Formula, Space group, Theory, Heat of formation [eV/atom]
Sc2Pt4AlGe, Amm2, r2SCAN meta-GGA, -1.14